DFT results

Formula & Symmetry & Method & Remark & ε(0) \\
\hline
RbMg$_{4}$As$_{3}$ & P4/mmm, No. 123 & PBEsol & doubtful & 15.3 \\
Ca$_{6}$SeTe$_{2}$S$_{3}$ & C2, No. 5 & PBEsol & - & 14.0 \\